Q: What does r2SCAN meta-GGA give for GaAl3As4 (P-43m)?
A: The bulk over shear modulus is 1.65, the longitudinal sound speed is 5.76 km/s, the transverse sound speed is 3.33 km/s, the mean sound speed is 3.70 km/s, the Debye temperature is 388 K and the minimum lattice thermal conductivity is 0.86 W/(m K).

Task: estimate the r2SCAN meta-GGA result for monoclinic Ag2 F8 Pt1 (#12).
Answer: bulk over shear modulus 3.41, longitudinal sound speed 3.18 km/s, transverse sound speed 1.46 km/s, mean sound speed 1.64 km/s, Debye temperature 205 K and minimum lattice thermal conductivity 0.59 W/(m K)

Q: What does r2SCAN+U give for triclinic Mg2 Mn3 O7 (#2)?
A: The bulk over shear modulus is 3.69, the longitudinal sound speed is 6.75 km/s, the transverse sound speed is 3.01 km/s, the mean sound speed is 3.40 km/s, the Debye temperature is 460 K and the minimum lattice thermal conductivity is 1.5 W/(m K).

Task: estimate the r2SCAN meta-GGA result for hexagonal B1 Pt2 Sr1 (#180) (remark: metallic, and in good metals electrons carry most of the heat).
Answer: bulk over shear modulus 2.97, longitudinal sound speed 3.92 km/s, transverse sound speed 1.89 km/s, mean sound speed 2.12 km/s, Debye temperature 244 K and minimum lattice thermal conductivity 0.64 W/(m K)

Task: estimate the r2SCAN meta-GGA result for trigonal Ga2 Mg3 Pd4 (#164) (remark: metallic, and in good metals electrons carry most of the heat).
Answer: bulk over shear modulus 4.29, longitudinal sound speed 4.40 km/s, transverse sound speed 1.86 km/s, mean sound speed 2.10 km/s, Debye temperature 251 K and minimum lattice thermal conductivity 0.73 W/(m K)

Task: estimate the r2SCAN meta-GGA result for tetragonal Ca1 Cu1 F4 (#140).
Answer: bulk over shear modulus 2.28, longitudinal sound speed 5.90 km/s, transverse sound speed 3.11 km/s, mean sound speed 3.47 km/s, Debye temperature 446 K and minimum lattice thermal conductivity 1.3 W/(m K)

Task: estimate the r2SCAN+rVV10 result for monoclinic Ag1 In5 Te8 (#5).
Answer: bulk over shear modulus 1.98, longitudinal sound speed 2.88 km/s, transverse sound speed 1.58 km/s, mean sound speed 1.76 km/s, Debye temperature 160 K and minimum lattice thermal conductivity 0.31 W/(m K)

Q: What does r2SCAN meta-GGA give for orthorhombic Co2 Ge3 Sm3 (#63) (remark: metallic, and in good metals electrons carry most of the heat)?
A: The bulk over shear modulus is 1.61, the longitudinal sound speed is 4.49 km/s, the transverse sound speed is 2.62 km/s, the mean sound speed is 2.90 km/s, the Debye temperature is 318 K and the minimum lattice thermal conductivity is 0.73 W/(m K).

Q: What does r2SCAN meta-GGA give for monoclinic potassium cyanamide (K2CN2) (#12)?
A: The bulk over shear modulus is 2.41, the longitudinal sound speed is 4.93 km/s, the transverse sound speed is 2.55 km/s, the mean sound speed is 2.85 km/s, the Debye temperature is 324 K and the minimum lattice thermal conductivity is 0.81 W/(m K).

Task: estimate the r2SCAN meta-GGA result for Zr3NiRhCuAl3 (P-6) (remark: metallic, and in good metals electrons carry most of the heat).
Answer: bulk over shear modulus 2.08, longitudinal sound speed 6.07 km/s, transverse sound speed 3.28 km/s, mean sound speed 3.66 km/s, Debye temperature 428 K and minimum lattice thermal conductivity 1.1 W/(m K)

Task: estimate the r2SCAN meta-GGA result for Ca3Zn11 (Immm) (remark: metallic, and in good metals electrons carry most of the heat).
Answer: bulk over shear modulus 1.98, longitudinal sound speed 4.36 km/s, transverse sound speed 2.40 km/s, mean sound speed 2.67 km/s, Debye temperature 303 K and minimum lattice thermal conductivity 0.74 W/(m K)

Task: estimate the r2SCAN+rVV10 result for monoclinic Ca1 La2 Se4 (#10).
Answer: bulk over shear modulus 1.62, longitudinal sound speed 3.95 km/s, transverse sound speed 2.30 km/s, mean sound speed 2.55 km/s, Debye temperature 241 K and minimum lattice thermal conductivity 0.48 W/(m K)

Task: estimate the r2SCAN meta-GGA result for trigonal Ag1 Ir1 O6 Te1 (#163).
Answer: bulk over shear modulus 2.86, longitudinal sound speed 4.12 km/s, transverse sound speed 2.01 km/s, mean sound speed 2.26 km/s, Debye temperature 287 K and minimum lattice thermal conductivity 0.83 W/(m K)

Task: estimate the r2SCAN meta-GGA result for monoclinic Al7 Ga4 La3 (#12) (remark: metallic, and in good metals electrons carry most of the heat).
Answer: bulk over shear modulus 1.43, longitudinal sound speed 5.28 km/s, transverse sound speed 3.18 km/s, mean sound speed 3.51 km/s, Debye temperature 382 K and minimum lattice thermal conductivity 0.86 W/(m K)

Task: estimate the r2SCAN+U+rVV10 result for triclinic Ba1 Cr1 F8 Sn2 (#2).
Answer: bulk over shear modulus 2.08, longitudinal sound speed 3.58 km/s, transverse sound speed 1.94 km/s, mean sound speed 2.16 km/s, Debye temperature 259 K and minimum lattice thermal conductivity 0.67 W/(m K)

Task: estimate the r2SCAN meta-GGA result for orthorhombic Ag2 Ba3 In1 (#65) (remark: metallic, and in good metals electrons carry most of the heat).
Answer: bulk over shear modulus 1.81, longitudinal sound speed 2.73 km/s, transverse sound speed 1.54 km/s, mean sound speed 1.72 km/s, Debye temperature 155 K and minimum lattice thermal conductivity 0.30 W/(m K)

Task: estimate the r2SCAN meta-GGA result for rhombohedral Fe3 Rh4 Zn1 (#166) (remark: metallic, and in good metals electrons carry most of the heat).
Answer: bulk over shear modulus 2.02, longitudinal sound speed 5.93 km/s, transverse sound speed 3.24 km/s, mean sound speed 3.61 km/s, Debye temperature 452 K and minimum lattice thermal conductivity 1.2 W/(m K)

Q: What does r2SCAN meta-GGA give for Mo2N3 (Cm) (remark: metallic, and in good metals electrons carry most of the heat)?
A: The bulk over shear modulus is 1.51, the longitudinal sound speed is 8.23 km/s, the transverse sound speed is 4.88 km/s, the mean sound speed is 5.41 km/s, the Debye temperature is 728 K and the minimum lattice thermal conductivity is 2.0 W/(m K).

Task: estimate the r2SCAN+U result for CuFeO(PO4) (Pnma).
Answer: bulk over shear modulus 2.54, longitudinal sound speed 7.26 km/s, transverse sound speed 3.69 km/s, mean sound speed 4.13 km/s, Debye temperature 556 K and minimum lattice thermal conductivity 1.7 W/(m K)

Task: estimate the r2SCAN meta-GGA result for orthorhombic Co6 Cr1 Ga5 (#65) (remark: metallic, and in good metals electrons carry most of the heat).
Answer: bulk over shear modulus 1.98, longitudinal sound speed 5.84 km/s, transverse sound speed 3.21 km/s, mean sound speed 3.58 km/s, Debye temperature 470 K and minimum lattice thermal conductivity 1.3 W/(m K)

Task: estimate the r2SCAN+U result for Sc2CrSbO8 (Cmmm).
Answer: bulk over shear modulus 2.03, longitudinal sound speed 8.28 km/s, transverse sound speed 4.52 km/s, mean sound speed 5.04 km/s, Debye temperature 669 K and minimum lattice thermal conductivity 1.9 W/(m K)

Q: What does r2SCAN+rVV10 give for monoclinic C12H24N2O2 (#14)?
A: The bulk over shear modulus is 1.99, the longitudinal sound speed is 4.39 km/s, the transverse sound speed is 2.41 km/s, the mean sound speed is 2.69 km/s, the Debye temperature is 412 K and the minimum lattice thermal conductivity is 1.4 W/(m K).

Task: estimate the r2SCAN meta-GGA result for triclinic Co2 Pd2 Pt5 (#2) (remark: metallic, and in good metals electrons carry most of the heat).
Answer: bulk over shear modulus 2.78, longitudinal sound speed 4.38 km/s, transverse sound speed 2.16 km/s, mean sound speed 2.43 km/s, Debye temperature 296 K and minimum lattice thermal conductivity 0.82 W/(m K)

Q: What does r2SCAN meta-GGA give for monoclinic Ba3 Ga4 Zn2 (#12) (remark: metallic, and in good metals electrons carry most of the heat)?
A: The bulk over shear modulus is 1.77, the longitudinal sound speed is 3.48 km/s, the transverse sound speed is 1.97 km/s, the mean sound speed is 2.20 km/s, the Debye temperature is 216 K and the minimum lattice thermal conductivity is 0.45 W/(m K).

Q: What does r2SCAN meta-GGA give for tetragonal K1 Li1 S2 Zn1 (#119)?
A: The bulk over shear modulus is 1.80, the longitudinal sound speed is 4.55 km/s, the transverse sound speed is 2.57 km/s, the mean sound speed is 2.86 km/s, the Debye temperature is 311 K and the minimum lattice thermal conductivity is 0.72 W/(m K).

Q: What does r2SCAN meta-GGA give for tetragonal Ge1 Mn1 Pt6 (#123) (remark: metallic, and in good metals electrons carry most of the heat)?
A: The bulk over shear modulus is 3.10, the longitudinal sound speed is 4.26 km/s, the transverse sound speed is 2.02 km/s, the mean sound speed is 2.27 km/s, the Debye temperature is 274 K and the minimum lattice thermal conductivity is 0.76 W/(m K).

Task: estimate the r2SCAN+U result for rhombohedral barium hexafluoronickelate(IV) (BaNiF6) (#166).
Answer: bulk over shear modulus 2.33, longitudinal sound speed 4.40 km/s, transverse sound speed 2.30 km/s, mean sound speed 2.57 km/s, Debye temperature 322 K and minimum lattice thermal conductivity 0.88 W/(m K)

Q: What does r2SCAN meta-GGA give for Ga2SiS (I-42d)?
A: The bulk over shear modulus is 1.68, the longitudinal sound speed is 5.66 km/s, the transverse sound speed is 3.26 km/s, the mean sound speed is 3.62 km/s, the Debye temperature is 387 K and the minimum lattice thermal conductivity is 0.88 W/(m K).

Q: What does r2SCAN meta-GGA give for cubic Rh1 Ta6 W1 (#200) (remark: metallic, and in good metals electrons carry most of the heat)?
A: The bulk over shear modulus is 2.50, the longitudinal sound speed is 4.66 km/s, the transverse sound speed is 2.38 km/s, the mean sound speed is 2.67 km/s, the Debye temperature is 307 K and the minimum lattice thermal conductivity is 0.78 W/(m K).

Q: What does r2SCAN meta-GGA give for orthorhombic Ca1 Ga1 Ir2 Y1 (#44) (remark: metallic, and in good metals electrons carry most of the heat)?
A: The bulk over shear modulus is 2.62, the longitudinal sound speed is 4.28 km/s, the transverse sound speed is 2.15 km/s, the mean sound speed is 2.41 km/s, the Debye temperature is 264 K and the minimum lattice thermal conductivity is 0.64 W/(m K).

Task: estimate the r2SCAN meta-GGA result for Y5Zn2Al (I4/mcm) (remark: metallic, and in good metals electrons carry most of the heat).
Answer: bulk over shear modulus 2.38, longitudinal sound speed 4.23 km/s, transverse sound speed 2.19 km/s, mean sound speed 2.46 km/s, Debye temperature 247 K and minimum lattice thermal conductivity 0.55 W/(m K)

Task: estimate the r2SCAN meta-GGA result for orthorhombic ordered Sr0.5Ca0.5Si (#26) (remark: metallic, and in good metals electrons carry most of the heat).
Answer: bulk over shear modulus 1.37, longitudinal sound speed 5.82 km/s, transverse sound speed 3.54 km/s, mean sound speed 3.91 km/s, Debye temperature 395 K and minimum lattice thermal conductivity 0.82 W/(m K)